Calculated properties

At the RPA@r2SCAN level, AuCu2Ag [No. 123] (remark: doubtful: the cell and its end members may not have kept one structure) shows an energy of mixing from AuCu3 and AuAg3 in the Pm-3m structure of 46.95 meV/atom.